DFT results

With DFT-LDA, we obtain for CsIBr$_2$(10$\bar{1}$0) (R$\bar{3}$m) (11.1 Å thick) an electron affinity of 4.21 eV.

With HSE12, we obtain for a film with its surfaces parallel to the (100) planes of Ag$_2$Pd$_5$Sc (approximately 8 Å in thickness, {110}-oriented in the parent tetragonal frame, zinc in place of the outermost silver) a density of electronic states g(E) within roughly 0.2 eV on either side of the Fermi level of 0.148 states/eV per atom.

With mBEEF, we obtain for Ga$_3$Co$_2$Sr (Cmcm) a density of electronic states g(E) within roughly 0.4 eV on either side of the Fermi level of 0.655 states/eV per atom.

Calculations on a neutral Br vacancy defect (VBr) (site 6 of 6) in Ag$_3$CsBr$_6$ (P1) (30-site supercell, all Δμ = 0 relative to the elemental phases) with DFT (PBEsol) yield an energy of formation of 0.51 eV.